[DFT (r2SCAN)] (0001)-oriented hexagonal CsMo₃Te₃ surface in P6₃/m, 11.4 Å film: mean nearest-neighbour distance = 2.859 Å, separation of the film's two opposite outermost atomic planes = 9.505 Å, min. internuclear distance = 2.458 Å
[DFT (r2SCAN)] Au2Al in Cmc21, neutral Au vacancy (9-fold site), 36-atom cell, Al-rich: formation enthalpy = 0.23 eV
[DFT (PBEsol)] Al4GaB7P12 in P3m1, far pair (remark: doubtful: the reference from which the result counts may be unsound): defect–defect interaction energy (negative if attractive) = -0.648 eV
[DFT-LDA] Ga3AlAs2Sb2 in Pm, neutral Al-on-Sb antisite (next to 4 Ga), 32-atom cell, from the pure elements (remark: doubtful: it includes the strain energy of another functional's geometry): formation enthalpy = 1.54 eV
[DD-r²SCANH] scheelite-type LiBiF₄: calculated widest band gap in the vicinity of the Fermi level = 8.254 eV, calculated HOMO-LUMO gap = 8.254 eV
[MS-PBEl] orthorhombic Sc₂Zn₃In₃ in Pmmm: density of states N(E) averaged over approximately EF ± 0.4 eV = 0.451 states/eV per atom
[DFT-LDA] hexagonal Zr₅Pb₃ in P6₃/mcm, point defect Sn_Pb, 1 in 12 (remark: doubtful: it includes the strain energy of another functional's geometry): substitution energy = -0.78 eV
[AM05] tetragonal FeCoNi₈ in P4/m: net magnetic moment μ = 0.92 μB/atom
[r²SCAN+D4] (010)-oriented monoclinic Hg₂Zn₃S₄Se surface in Cm, 3.9 Å film: IP = 6.07 eV
[hybrid DFT (HSE06)] monoclinic PbCd₃Se₂S₂ in Cm: G_Hill = 10.28 GPa, VRH-averaged elastic modulus E = 27.81 GPa, mixing enthalpy with respect to Cm PbCd₃S₄ and Cm PbCd₃Se₄ = -11.94 meV/atom, Hill-averaged Poisson ratio = 0.352, longitudinal sound velocity vl (polycrystalline) = 2.834 km/s, polycrystalline transverse sound velocity = 1.355 km/s
[MS1] Pd7Au in Fm-3m, Ni substituting for Pd (next to 2 Au and 10 Pd), 1 in 28 (remark: doubtful): total spin magnetic moment of the cell = 11.71 Bohr magnetons
[r²SCAN+SOC] Sc4Bi4Te3Se in I4mm: calculated bandgap = 0.00 eV
[DFT (PBEsol)] orthorhombic La₃AlO₆ in Cmc2₁, point defect Br_O (site 3 of 4), 1 in 24: total spin magnetic moment of the cell = 1 Bohr magnetons, maximum local spin moment = 0.065 Bohr magnetons
[HLE17] hexagonal YSi₂, point defect Li_Si, 12.5% Li: density of states N(E) averaged over approximately EF ± 0.4 eV = 0.383 states/eV per atom
[r²SCAN+rVV10] monoclinic Sn₄O₃Se₃Te₂ in Pm: ΔEf = -0.65 eV atom⁻¹
[vdW-DF-cx] monoclinic CdZn₆O₇ in C2, point defect Hᵢ⁰, 28-atom cell: calculated widest band gap in the vicinity of the Fermi level = 0.448 eV, calculated HOMO-LUMO gap = 0.000 eV
[rev-vdW-DF2] trigonal ordered PtS₀.₈Se₁.₂ in P-3m1, point defect Ptᵢ⁰, 60-atom cell: calculated HOMO-LUMO gap = 0.000 eV
[r²SCAN+SOC] (010)-oriented orthorhombic WMo₂Ge₆ surface in Immm, 8.2 Å film: density of states N(E) averaged over approximately EF ± 0.2 eV = 0.582 states/eV per atom
[WC] Ca2IrPtSn4 in Amm2: density of states N(E) averaged over approximately EF ± 0.4 eV = 0.366 states/eV per atom
[hybrid DFT (HSE06)] monoclinic CaLu₂Po₄ in P2/m, point defect V_Po⁰ (5-fold site), 28-atom cell: calculated widest band gap in the vicinity of the Fermi level = 0.649 eV, calculated HOMO-LUMO gap = 0.649 eV
[hybrid DFT (HSE06)] (11-20)-oriented trigonal PtAu₂ surface in P-3m1, 7.1 Å film: calculated bandgap = 0.00 eV
[hybrid DFT (HSE06)] tetragonal CoCu₃Al in I4mm (remark: doubtful: it includes the strain energy of another functional's geometry): ΔEf = -0.02 eV atom⁻¹
[DFT (PBEsol)] (0001)-oriented rhombohedral FeCuO₃ surface in R-3, 13.6 Å film (remark: not the ground state): workfunction = 5.32 eV
[DFT-LDA] monoclinic HgMg₂S₂Se in Cm: calculated bandgap = 0.59 eV